Computed values

| formula | space group | system | method | remark | result |
|---|---|---|---|---|---|
| 3C-SiC | F-43m | Se on C's site, charge +2, no free-carrier scattering, 1e20 defects/cm³ | r2SCAN + T-matrix and Boltzmann transport | this method missed its lab check on dopants that give free carriers; the defect's scattering is probably a little low; may not be converged in the phonon mesh | lattice thermal conductivity κL at 300 K including only the force-constant perturbation of the defect 351 W/(m·K) |
| carbon (C) | Fd-3m | O on a lattice site (O_C), charge state +2, free-carrier scattering neglected | PBEsol (partly with r2SCAN force constants) + T-matrix and Boltzmann transport | the same calculation in r2SCAN missed its lab check on dopants that give free carriers; from a small supercell, whose images affect the defect strongly | lattice thermal conductivity at 300 K for a defect concentration of 1 × 10¹⁷ cm⁻³ 2300 W/(m·K); phononic thermal conductivity at 300 K with 1 × 10¹⁸ defects per cubic centimeter 2210 W/(m·K); lattice thermal conductivity (LTC) with 1 × 10^19 defects/cm^3 at T = 300 K 1730 W/(m·K); kph (300 K, defect conc. 1e20 cm⁻³) 788 W/(m·K); phononic thermal conductivity at 300 K with 1 × 10²¹ defects per cubic centimetre 288 W/(m·K) |
| zinc-blende GaAs | F-43m | P on Ga's site, charge +1, 1 unpaired electron, no free-carrier scattering, 1e20 defects/cm³ | HSE06 (partly with r2SCAN force constants) + T-matrix and Boltzmann transport | the same calculation in r2SCAN missed its lab check on dopants that give free carriers; the defect's scattering is probably a little low; leaves out scattering by the defect's spin or reorientation; from a small supercell, whose images affect the defect strongly | lattice thermal conductivity (T = 300 K, boundary mean free path Λb = 20 nm) 5.29 W/(m·K); lattice thermal conductivity (T = 300 K, boundary mean free path Λb = 100 nm) 9.15 W/(m·K); lattice thermal conductivity (T = 300 K, boundary mean free path Λb = 1000 nm) 12.8 W/(m·K) |
| aluminium nitride (AlN) | - | P atom occupying an Al lattice site (P_Al), charge state -2, off-center P, phonon-carrier scattering neglected, directionally averaged | HSE06 (partly with r2SCAN force constants) + T-matrix and Boltzmann transport | the same calculation in r2SCAN missed its lab check on dopants that give free carriers; the defect's scattering is probably a little low | lattice thermal conductivity at 300 K for a defect concentration of 1 × 10¹⁷ cm⁻³ 338 W/(m·K); phononic thermal conductivity at 300 K with 1 × 10¹⁸ defects per cubic centimeter 322 W/(m·K); lattice thermal conductivity (LTC) with 1 × 10^19 defects/cm^3 at T = 300 K 239 W/(m·K); kph (300 K, defect conc. 1e20 cm⁻³) 97.1 W/(m·K) |
| beta-trisilicon tetranitride | - | Ta atom occupying a Si lattice site (Ta_Si), q = +1, defect density 1×10²⁰ cm⁻³, without phonon-carrier scattering, orientational average | HSE06 (partly with r2SCAN force constants) + T-matrix and Boltzmann transport | the same calculation in r2SCAN missed its lab check on dopants that give free carriers; this method makes the pure crystal's conductivity far too high | phonon thermal conductivity at 300 K with the defect's mass mismatch but unchanged force constants 68.7 W/(m·K) |
| IGZO (ZnInGaO4) | R3m | Zr atom occupying a Zn lattice site (Zr_Zn), ordered structure, charge state +2, phonon-carrier scattering neglected, defect concentration 1×10²⁰ cm⁻³, directionally averaged | PBEsol (partly with r2SCAN force constants) + T-matrix and Boltzmann transport | the same calculation in r2SCAN missed its lab check on dopants that give free carriers; the defect's scattering is probably a little low; the real, disordered material conducts heat much less well | lattice thermal conductivity κL at 300 K including only the force-constant perturbation of the defect 20.9 W/(m·K) |
| α-Ga2O3 | R-3c | vacancy on O's site, charge +2, no free-carrier scattering, averaged over directions | PBEsol (partly with r2SCAN force constants) + T-matrix and Boltzmann transport | the same calculation in r2SCAN missed its lab check on dopants that give free carriers; the defect's scattering is probably a little low; the change in the bonds probably reaches beyond the atoms calculated; a lower structure may have been missed; this charge state may not be the stable one | lattice thermal conductivity at 300 K for a defect concentration of 1 × 10¹⁷ cm⁻³ 15.2 W/(m·K); phononic thermal conductivity at 300 K with 1 × 10¹⁸ defects per cubic centimeter 15.2 W/(m·K); lattice thermal conductivity (LTC) with 1 × 10^19 defects/cm^3 at T = 300 K 15.0 W/(m·K); kph (300 K, defect conc. 1e20 cm⁻³) 13.1 W/(m·K); phononic thermal conductivity at 300 K with 1 × 10²¹ defects per cubic centimetre 7.38 W/(m·K) |
| zinc-blende boron monophosphide | - | C atom occupying a P lattice site (C_P), charge state -1, free-carrier scattering neglected | HSE06 (partly with r2SCAN force constants) + T-matrix and Boltzmann transport | the same calculation in r2SCAN missed its lab check on dopants that give free carriers; from a small supercell, whose images affect the defect strongly | lattice thermal conductivity at 300 K for a defect concentration of 1 × 10¹⁷ cm⁻³ 535 W/(m·K); phononic thermal conductivity at 300 K with 1 × 10¹⁸ defects per cubic centimeter 533 W/(m·K); lattice thermal conductivity (LTC) with 1 × 10^19 defects/cm^3 at T = 300 K 513 W/(m·K); kph (300 K, defect conc. 1e20 cm⁻³) 400 W/(m·K); phononic thermal conductivity at 300 K with 1 × 10²¹ defects per cubic centimetre 196 W/(m·K) |
| gallium monophosphide (GaP) | - | Mo atom occupying a Ga lattice site (Mo_Ga), charge state +1, 2 unpaired electrons, free-carrier scattering neglected, defect concentration 1 × 10²⁰ cm⁻³ | r2SCAN + T-matrix and Boltzmann transport | this method missed its lab check on dopants that give free carriers; the defect's scattering is probably a little low; leaves out scattering by the defect's spin or reorientation | lattice thermal conductivity κL at 300 K including only the force-constant perturbation of the defect 69.8 W/(m·K) |
| indium monophosphide (InP) | - | Mo atom occupying an In lattice site (Mo_In), charge state +1, 2 unpaired electrons, free-carrier scattering neglected, defect concentration 1 × 10²⁰ cm⁻³ | HSE06 (partly with r2SCAN force constants) + T-matrix and Boltzmann transport | the same calculation in r2SCAN missed its lab check on dopants that give free carriers; leaves out scattering by the defect's spin or reorientation | phonon thermal conductivity at 300 K with the defect's mass mismatch but unchanged force constants 65.2 W/(m·K) |
| c-boron nitride | - | interstitial P atom (P_i), charge state +3, free-carrier scattering neglected | r2SCAN + T-matrix and Boltzmann transport | this method missed its lab check on dopants that give free carriers; the defect's scattering is probably a little low | lattice thermal conductivity at 300 K for a defect concentration of 1 × 10¹⁷ cm⁻³ 811 W/(m·K); phononic thermal conductivity at 300 K with 1 × 10¹⁸ defects per cubic centimeter 783 W/(m·K); lattice thermal conductivity (LTC) with 1 × 10^19 defects/cm^3 at T = 300 K 610 W/(m·K); kph (300 K, defect conc. 1e20 cm⁻³) 289 W/(m·K); phononic thermal conductivity at 300 K with 1 × 10²¹ defects per cubic centimetre 104 W/(m·K) |
| elemental silicon (Si) | - | interstitial Zn atom (Zn_i), defect charge +1, spin moment 1 μB, 1×10²⁰ defects per cm³, phonon-electron scattering not included | PBEsol (partly with r2SCAN force constants) + T-matrix and Boltzmann transport | the same calculation in r2SCAN missed its lab check on dopants that give free carriers; leaves out scattering by the defect's spin or reorientation | lattice thermal conductivity at 300 K with defect scattering from force-constant changes only (defect mass neglected) 106 W/(m·K) |